Computed values

Formula, Symmetry, Case, Functional, Remark, Result
orthorhombic Cd3 S1 Se3 Zn1, "Amm2, no. 38", "neutral selenium-site vacancy (next to 3 Cd and 1 Zn), 32-site supercell", r2SCAN, -, average outward displacement of the defect's nearest neighbors -0.293 angstrom; displacement d_max of the most displaced host atom 0.717 angstrom
orthorhombic Bi1 Ca5 Si2, "Fmmm, no. 69", "neutral bismuth-site vacancy, 32-site supercell", r2SCAN, -, average outward displacement of the defect's nearest neighbors 0.006 angstrom; displacement d_max of the most displaced host atom 0.148 angstrom
tetragonal C5 Ge1 Si6, "P4̄m2, no. 115", "neutral carbon-site vacancy (site 2 of 3), 48-site supercell", PBEsol, doubtful: a label or description may not fit the structure that was computed, average outward displacement of the defect's nearest neighbors -0.258 angstrom
BiSbTe, Pnma, "neutral Bi-on-Te antisite, 24-atom cell", r2SCAN, -, average outward displacement of the defect's nearest neighbors -0.056 angstrom; displacement d_max of the most displaced host atom 0.146 angstrom
hexagonal Mg2 Ru1 Sn1, "P6₃/mmc, no. 194", "neutral tin-on-magnesium antisite defect, 32-site supercell", r2SCAN, -, average outward displacement of the defect's nearest neighbors 0.013 angstrom; displacement d_max of the most displaced host atom 0.127 angstrom
tetragonal Ba1 In1 P1, "P4/nmm, no. 129", "neutral indium-site vacancy, 24-site supercell", r2SCAN, -, average outward displacement of the defect's nearest neighbors 0.057 angstrom; displacement d_max of the most displaced host atom 0.404 angstrom
orthorhombic As4 Ga3 In3 Sb2, "Pmm2, no. 25", "neutral indium-site vacancy (site 2 of 3), 24-site supercell", r2SCAN, -, average outward displacement of the defect's nearest neighbors -0.481 angstrom; displacement d_max of the most displaced host atom 1.021 angstrom
Mn2Pt9Pd, P4/mmm, "neutral Pt vacancy (site 1 of 4), 48-atom cell", r2SCAN, -, average outward displacement of the defect's nearest neighbors -0.043 angstrom; displacement d_max of the most displaced host atom 0.075 angstrom